- TaIrO4 in P21/c: DFT (PBEsol) mean distance from the Ir site to its 6 nearest neighbours 2.033 Å
- NaAgCl2 in R3m: DFT (PBEsol) formation energy -1.07 eV/atom
- InGa2AsSb2 in Cm: MACE-MPA-0+D3(BJ) (machine-learned potential) lowest optical phonon at the zone centre (negative if imaginary) 36.31 cm⁻¹
- CrIrSi in Pnma: DFT (PBE) net magnetic moment 0.00 μB/atom